Simulation summary

## Ti2Pd9Ge [P4/mmm], neutral Ge vacancy, 48-atom cell
DFT (PBEsol) results
electronic density of states near the Fermi level (within about 0.4 eV): 0.488 states/eV per atom

## Ca3Mg7In4 [P-1]
DFT-LDA results
electronic density of states near the Fermi level (within about 0.4 eV): 0.490 states/eV per atom

## S₃Se₂TeW₃ [#8]
rev-vdW-DF2 results
mean atomic volume: 20.2 Å³/atom

## In₈IrLa₂ [#123], neutral indium-on-lanthanum antisite, 33-atom host supercell, chemical potentials taken from the elemental phases
PET-OMat-S (machine-learned potential) results
formation energy: 2.68 eV

## AgCu [#166], cadmium incorporated on the copper sublattice, substitution level 1/16
PET-OMat-S (machine-learned potential) results
substitution energy E_sub: -0.34 eV

## NbNi₄Pt [#216]
SevenNet-0 (machine-learned potential) results
isotropic Poisson ratio (VRH): 0.365
longitudinal sound velocity v_l (polycrystalline): 5.095 km s⁻¹
polycrystalline transverse sound velocity: 2.348 km s⁻¹
Debye temperature (elastic): 339.4 K

## Ge₇S₂Se₂Te₃ [#8]
HSE06 hybrid DFT results
calculated largest gap near E_F: 0.610 eV
calculated HOMO-LUMO energy gap ΔE_HL: 0.610 eV

## Al₅CoNiRu₃(110) surface [#99], slab thickness = 4.2 Å
r2SCAN meta-GGA results
magnetic moment per atom: 0.20 μ_B/atom

## D022 Pd₃Ta, molybdenum incorporated on the palladium sublattice (site 1 of 2), substitution level 1/27
HSE06 hybrid DFT results
substitution energy E_sub: 2.07 eV

## Al₃CoNb₂, (101̄0)-oriented slab, roughly 13 angstroms thick, using the ordered phase's crystallographic axes
HISS results
calculated energy gap: 0.00 eV

## F₆InVZn(112̄0) surface [#149], slab thickness = 10.7 Å
DFT (PBEsol) results
average nearest-neighbor distance: 1.967 Å
geometric slab thickness excluding atomic radii: 10.17 Å
shortest interatomic distance: 1.803 Å

## MoN₃W₂ [#1]
DFT (PBEsol) results
electronic density of states near the Fermi level (within about 0.4 eV): 0.530 states/eV per atom

## TaW3Se6Te2 [P3m1], As substituting for Se (site 6 of 6), 1 in 18
HISS results
electronic density of states near the Fermi level (within about 0.4 eV): 0.241 states/eV per atom

## Sr₅Tl₃ [#69], cadmium incorporated on the thallium sublattice (10-fold site), substitution level 1/12
r2SCAN meta-GGA results
substitution energy E_sub: 0.48 eV

## Sc2Pd2Ag [P4/mbm], neutral Sc-on-Ag antisite, 30-atom cell
r2SCAN+SOC results
electronic density of states near the Fermi level (within about 0.4 eV): 0.681 states/eV per atom

## TaW [#227]
DFT (PBEsol) results
formation enthalpy: -0.07 eV per atom

## In₂Sn₇(101̄1) surface [#162], slab thickness = 8.5 Å
vdW-DF-cx results
E_vac − E_F: 3.85 eV

## Ag₂Al₇CaSr₂ [#12], neutral native strontium interstitial, 36-atom simulation cell
HSE06 hybrid DFT results
electronic density of states near the Fermi level (within about 0.4 eV): 0.325 states/eV per atom

## Ag₃CoCu₄ [#160], zinc incorporated on the copper sublattice (next to 6 Ag and 6 Cu), 25% Zn substitution
PBEsol+DMFT results
long-time d-shell moment in the paramagnet (maximum over sites): 1.405 μ_B
largest unscreened (instantaneous) d-shell local moment: 1.801 μ_B

## SSc₆Se₅ [#12], neutral scandium-on-selenium antisite (site 2 of 3), 36-atom simulation cell
HSE06 hybrid DFT results
electronic density of states near the Fermi level (within about 0.4 eV): 0.378 states/eV per atom

## C₂Sn₂Ta₃Ti [#156]
PET-OMat-S (machine-learned potential) results
formation enthalpy: -0.50 eV per atom

## Ga6P3As2Sb [Pm], neutral Ga vacancy (site 1 of 6), 24-atom cell
DSH results
remark: doubtful
calculated largest gap near E_F: 0.745 eV
total magnetization of the cell: 0.500 μ_B
maximum site-projected spin moment: 0.109 μ_B

## epsilon-NTi₂ [#136], cadmium incorporated on the titanium sublattice, substitution level 1/16
r2SCAN+SOC results
substitution energy E_sub: 4.05 eV

## CoNiCu5 [C2/c]
DFT (PBEsol) results
magnetic moment per atom: 0.24 μ_B/atom

## Ni₈W [#139]
MVS results
calculated energy gap: 0.00 eV

## ordered K₀.₂₅Na₀.₇₅H [#221]
GW (G0W0 from PBE) results
calculated energy gap: 5.16 eV

## Nb2MnFe2Al [Cmcm]
r2SCAN meta-GGA results
crystallographic density D_x: 7.565 g cm⁻³
average nearest-neighbor distance: 2.541 Å
a-axis lattice constant: 4.846 Å
lattice parameter b: 8.516 Å
c-axis length: 8.072 Å
mean nearest-neighbour (NN) distance of manganese for a coordination number of 12: 2.662 Å

## HfN₆Nb₂V₃ [#156]
r2SCAN meta-GGA results
a-axis lattice constant: 2.904 Å
c-axis length: 16.05 Å

## SScZr [#129]
r2SCAN meta-GGA results
formation enthalpy: -1.36 eV per atom

## α2-AlTi₃, lead incorporated on the titanium sublattice, 16.7% Pb substitution
r2SCAN meta-GGA results
c-axis length: 4.589 Å
average distance from the dopant site to its 12 nearest neighbors: 3.012 Å
atomic volume change ΔΩ/Ω_0: 5.121 %

## Au₈In₃ [#12]
DFT (PBEsol) results
electronic density of states near the Fermi level (within about 0.4 eV): 0.294 states/eV per atom

## Sc₄Zr(110) surface [#87], slab thickness = 10.1 Å
r2SCAN+SOC results
electronic density of states near the Fermi level (within about 0.2 eV): 1.450 states/eV per atom